Calculated properties

r2SCAN + spin-orbit coupling + Boltzmann transport with a constant relaxation time gives C15 HfNi2 (space group Fd-3m) (r2SCAN structure) (remark: the same calculation in r2SCAN missed its lab check on Hall coefficients for a constant mean free path; the mean Hall coefficient's sign depends on the scattering that is assumed) an ordinary R_H at 295 K (low-field limit, negative if electron-like) of 3.40 ×10⁻¹⁰ m³/C. transition-state theory on HSE06-D3(BJ)//r2SCAN+rVV10 with a CCSD(T) cluster correction predicts that the etch step (*Si)2Si(OH)2 + H2O(g) → (*Si)Si(OH)3 + *SiH (H2O breaking the Si-Si back bond; once the site has reacted with 1 H2O) on Si(111) surface with each topmost Si atom bonded to one H atom (simulation cell of 1.15 nm²) (remark: r2SCAN+rVV10 missed its lab check on barriers) has a log base 10 of the number of barrier crossings per second per open site from the gas at 25 °C and 1 Torr of -16.5, a log base 10 of the number of barrier crossings per second per open site from the gas at 250 °C and 1 Torr of -8.9, a log base 10 of the number of barrier crossings per second per open site from the gas at 600 °C and 1 Torr of -4.7, a log₁₀ of the surface reaction rate constant k (s⁻¹) from the adsorbed state at 25 °C of -12.3, a log₁₀ of the surface reaction rate constant k (s⁻¹) from the adsorbed state at 250 °C of -2.2 and a log₁₀ of the surface reaction rate constant k (s⁻¹) from the adsorbed state at 600 °C of 3.1. rev-vdW-DF2 gives the reaction Ti(N(CH3)2)3Cp(NH)* → Ti(N(CH3)2)2Cp(NH)* + N(CH3)2* on N/Ti-terminated TiN(100) (remark: this method missed its lab check) a forward activation barrier from the adsorbed reactant of 0.02 eV. r2SCAN+rVV10 gives (2,4-dimethylpentadienyl)(ethylcyclopentadienyl)ruthenium adsorbed on a full inhibitor layer of trimethoxy(propyl)silane (bound by Si(nPr)(OMe)3 → SiC6H15O3* + ½ H2; 1.9 per nm²), less one molecule per cell, on bare Ru(0001) (1.57 nm² cell) a d(C_ads–Ru_surf), shortest of 2.36 Å, a z(Ru, precursor) − z(top heavy atom, undisturbed layer) of -0.9 Å and a q_Bader of the adsorbed molecule of -0.12 e. DFT-LDA predicts that tetragonal (P42/nmc) ZrO2 with Ca on 3.12% of the cation sites and compensating vacancies on 1.56% of the O sites (clamped to the polar phase's (111) plane at +1% biaxial strain, in its own lowest orientation, one quasi-random Zr31CaO63 cell) (remark: the same calculation in r2SCAN+rVV10 missed its lab check) has a relative energy (polar Pca2_1 film = 0) of 2.0 meV per formula unit. r²SCAN predicts that a Ga atom (bonded to 4 O; 3.10 Å from the defect) at interstitial H (charge -1; as a hydroxyl; nearest metals Zn at 2.5 Å, Ga at 2.5 Å, In at 2.8 Å, Zn at 2.8 Å and In at 3.0 Å) in a-In–Ga–Zn–O with cation ratio In:Ga:Zn = 2:2:1 (remark: not checked against measurements; a learned potential made the glass; metals trap two of the electrons, and in HSE06 such forms are almost never as stable as charge +1; without the cell's charged background, about 0.2 eV higher per unit of positive charge; with the core hole its sign may differ) has a Ga 1s binding energy shift without final-state effects, relative to the Ga average in the defect-free film of -0.10 eV and a defect-induced initial-state shift in the Ga 1s binding energy of the same atom of 0.14 eV. r2SCAN + harmonic transition-state theory gives interstitial F diffusion in TaC (space group Fm-3m, cubic) (at rest F takes a site of C and pushes that atom out, under 1 bar of F2, as if the solution stayed dilute and no compound formed) (remark: not checked against measurements; one saddle of the network is mostly a move of host atoms, with an assumed prefactor) a log₁₀[Φ/(atoms m⁻¹ s⁻¹)] at 100 °C of -33.8, a log₁₀[Φ/(atoms m⁻¹ s⁻¹)] at 400 °C of -10.8 and a log₁₀[Φ/(atoms m⁻¹ s⁻¹)] at 800 °C of -0.1. PBEsol ΔSCF on r2SCAN geometries gives the point defect Si_In in zincblende InP (charge +1, atom: In with 4 P at 2.55 to 2.63 Å, 4.1 Å from the defect) (remark: such values missed their lab check, which had only other elements; one k-point can split like atoms by about 0.3 eV) an In 3d XPS chemical shift relative to the defect-free host of 0.28 eV. HSE06 (relaxed in HSE06) gives interstitial O in non-crystalline InGaZnO4 (at a site where it rests at charge 0 as a peroxide ion, with O bonded to Ga at 1.85 Å, In at 2.28 Å, In at 2.29 Å, and O bonded to Zn at 1.96 Å, In at 2.22 Å) (remark: a learned potential made the glass; not checked against measurements, and a related check on crystals missed; one site in one model) a (1−/0) level's depth below the conduction band minimum of 0.63 eV, a (2−/1−) level's depth below the conduction band minimum of 1.43 eV, a (2−/0) level relative to the valence band maximum of 1.49 eV, a (1−/0) level relative to the valence band maximum of 1.89 eV and a (2−/1−) level relative to the valence band maximum of 1.10 eV. r2SCAN+rVV10 gives gold cluster (n = 5) on a monolayer WSe2 support (adsorbed without reacting with the surface) (remark: this method missed its lab check; the program warned about an electronic state; the flat form isn't level) an energy of the heaped or upright form less the flat-lying form of -0.09 eV. transition-state theory on HSE06-D3(BJ)//r2SCAN+rVV10 predicts that the reaction O-H* + HfCl4 → O-HfCl3* + HCl at a full inhibitor layer of 1,2,4-triazole (bound by triazole + OH* → C2H2N3* + H2O; 3.4 per nm²), less one molecule per cell, on a-SiO2 with a surface OH coverage of 4.1 per nm² (at a gas pressure of 10 Pa, in a 1.45 nm² simulation cell) (remark: not checked against measurements; one patch of a glass that a learned potential made; the slab has a lower form; with estimated vibrations) has a log10 of the net rate per site in s⁻¹ at 150 °C, ignoring competing reactions of 3.8, a log10 of the net rate per site in s⁻¹ at 250 °C, ignoring competing reactions of 4.1 and a log10 of the net rate per site in s⁻¹ at 350 °C, ignoring competing reactions of 4.1. HSE06-D3(BJ)//r2SCAN+rVV10 predicts that the reaction EtOH → OEt* + H* (by O-H scission; EtOH = ethanol) on hydroxylated monoclinic ZrO2(-111), with 4.5 bridging OH per nm² (1.33 nm² cell) (remark: not checked against measurements) has a ΔE_rxn (separated reactants → adsorbed products) of -1.17 eV. r²SCAN predicts that C at the coincidence interface of Mo(110) with Ti(0001) (one solute atom per 1.05 nm², matched at 15:14 surface cells, rotated by 0.4°, Ti strained by 1.4% and -0.6%) (remark: not checked against measurements; an idealized interface, with no sites tried inside the Ti; the partner has distorted) has an E_seg,min (from a bulk Mo interstitial site, negative if bound) of -2.74 eV. ωB97X-D3(BJ) gives gaseous CS2⁺ (doublet, cation of: carbon disulfide) a harmonic normal-mode frequency no. 1 of 4 counted from the lowest of 320 cm⁻¹, a harmonic normal-mode frequency no. 2 of 4 counted from the lowest of 390 cm⁻¹, a harmonic normal-mode frequency no. 3 of 4 counted from the lowest of 693 cm⁻¹ and a harmonic normal-mode frequency no. 4 of 4 counted from the lowest of 1178 cm⁻¹. DD-r2SCAN gives the point defect Na_Hf in monoclinic HfO2 (space group P2_1/c, monoclinic) (μ_tot(q = 0) = 1 μB, μ_tot(q = -1) = 0 μB, q = -1 in a metastable atomic configuration) (remark: such values missed their lab check) an E(q = 0, R_eq of q = -1) − E(q = 0, R_eq of q = 0) of 1.53 eV and an E(q = -1, R_eq of q = 0) − E(q = -1, R_eq of q = -1) of 1.81 eV. B2GP-PLYP-D3(BJ)//ωB97X-D3(BJ) predicts that the gas-phase electron-impact dissociative ionization SeO2Cl2 + e⁻ → O⁺ + SeOCl2 + 2e⁻ (remark: not checked against measurements) has a thermochemical threshold at 0 K of 15.78 eV. HSE gives Cl on O's site in amorphous In-Ga-Zn oxide (In:Ga:Zn = 5:1:6) (Fermi level at the conduction band minimum, against ½Cl2 and ½O2) (remark: a learned potential made the glass; not checked against measurements; some sites trap no further electrons) a σ(E_f) over sites, q = +1 of 0.38 eV. rev-vdW-DF2//r2SCAN+rVV10 gives the reaction N-H* + AlCl3 → N-AlCl2* + HCl (first ligand exchange) on NH2/H-terminated AlN(10-10), with one NH2 per surface Al and one H per surface N (A = 0.93 nm² per surface cell) (remark: r2SCAN+rVV10 missed its lab check on barriers) an activation barrier relative to the adsorbed state of 0.63 eV, an apparent activation energy (TS relative to the separated reactants) of -1.54 eV, a backward barrier from the adsorbed products of 0.47 eV and an overall reaction barrier, maximum energy rise from any state to a subsequent state, including product desorption of 1.29 eV. RPBE gives rhodium cluster (n = 4) on a bare theta-phase TaN(0001) substrate with an tantalum-terminated surface (lowest-energy isomer identified, without surface reaction) (remark: the same calculation in r2SCAN+rVV10 missed its lab check; a larger cell may hold a lower, longer shape) an energy per atom to break the cluster up completely into isolated adatoms on the surface of -0.13 eV, a detachment energy of one atom to an isolated adatom of -0.19 eV, an energy per metal atom referenced to the bulk phase of the metal of -1.09 eV, an E_b = (E_slab + n E_atom − E_cluster/slab)/n of 6.07 eV and an E_2 + E_2 − E_N (adsorbed clusters, N the total number of atoms) of -0.08 eV. HSE gives O-deficient, Sc-doped monoclinic HfO2 (P21/c), 18.8% of cation sites holding Sc and 4.69% of O sites empty for charge neutrality (fully relaxed, single Hf26Sc6O61 SQS) (remark: not checked against measurements) a theoretical band gap (counting any defect levels) of 5.54 eV. optB88-vdW//rev-vdW-DF2 predicts that CoF2/CoSi2(111) (Si-terminated) (remark: the same calculation in rev-vdW-DF2 missed its lab check on binding energies; some starts fell apart, so it may be short-lived) has a ΔG_ads (harmonic approximation, 200 °C, 10 Pa) of -1.71 eV, a ΔG_ads (harmonic approximation, 300 °C, 10 Pa) of -1.45 eV and a ΔG_ads (harmonic approximation, 400 °C, 10 Pa) of -1.20 eV. r²SCAN gives an O atom (bonded to 3 Ga; 2.87 Å from the defect) at an O vacancy (charge 0; the missing O was bonded to 2 Ga and 2 Zn; nearest metals Ga at 1.5 Å, Ga at 1.7 Å, Zn at 2.5 Å, Zn at 2.6 Å and Ga at 3.3 Å) in amorphous GaZnO_x (Ga/Zn = 5/1) (remark: not checked against measurements; a learned potential made the glass; with the core hole its sign may differ) an O 1s binding energy shift without final-state effects, relative to the O average in the defect-free film of 0.35 eV and a defect-induced initial-state shift in the O 1s binding energy of the same atom of 0.01 eV. r²SCAN gives Ti4P3 (space group I-43d, cubic) (crystal structure from r2SCAN) a v_F (Fermi-surface average) of 3.07 ×10⁵ m/s. r2SCAN+rVV10 predicts that the reaction Si-O + H2 → Si-H + H-O of one molecule with one Si-O bond in organosilicate glass (SiCOH) with CH3/Si = 1 (Si22C22O33H66 model) (for one representative 1.63 Å Si–O bond, attacked Si coordinated by 3 O and 1 C, leaving O by 2 Si, Si–O–Si angle 133°) (remark: not checked against measurements; the glass is a bond-switching model) has an energy of the pre-reaction complex relative to the gas-phase molecule and the bare glass of 0.14 eV.